Computed values

Pt2S2SeTe (P1) (Cm chemical order, 46% hetero-pairs) was studied in rev-vdW-DF2, where its cell volume per atom equals 20.1 Å³ per atom.

Al2B2Fe (P4/mbm) was studied in SevenNet-0 (machine-learned potential), where its cell volume per atom equals 9.5 Å³ per atom.